r2SCAN, with a core hole run on NiSi3P4 (space group Pmn21), element: P finished: average P 2p3/2 core-electron binding energy (CEBE) in the core-hole approach = 129.37 eV, range of P 2p3/2 core-level binding energies across sites = 0.16 eV